{"compound": "Ba9Sc2Hf6O23F2", "space_group": "I-4m2", "method": "r2SCAN", "volumetric mass density [g cm⁻³]": 7.43, "E_hull (compound itself excluded from the hull) [meV per atom]": 22, "cohesive energy [eV/atom]": 6.77}
{"compound": "Li2Ag8Be5Ge4SiS20", "space_group": "I-4", "method": "HSE06", "computed E_g^SOC [eV]": 3.05, "volumetric mass density [g cm⁻³]": 4.02, "E_hull (compound itself excluded from the hull) [meV per atom]": 0}
{"compound": "RbAl4Sb3Te2", "space_group": "P-4m2", "method": "r2SCAN+rVV10", "shear modulus μ [GPa]": 22, "modulus of elasticity [GPa]": 56}
{"compound": "Lu4Te5", "space_group": "P-1", "method": "r2SCAN", "V/N [Å3/atom]": 30.0}
{"compound": "Sr7H12Br2", "space_group": "P-6", "method": "r2SCAN", "volumetric mass density [g cm⁻³]": 3.73, "E_hull (compound itself excluded from the hull) [meV per atom]": -7, "cohesive energy [eV/atom]": 3.00}
{"compound": "KAl3Si2F18", "space_group": "P-3m1", "method": "HSE06", "computed bandgap energy [eV]": 9.41}
{"compound": "antiperovskite lithium oxide chloride", "method": "r2SCAN", "bulk elastic modulus [GPa]": 57}
{"compound": "Co2CuTe (0001) surface", "space_group": "P-3m1", "method": "r2SCAN", "work function [eV]": 4.53}